Within PBE+D3(BJ), CsCl-type RbBr (space group Pm-3m) is found to have a computed band gap of 4.12 eV. In the lab, RbBr (rocksalt, Fm-3m) shows a band gap of 7.4 eV.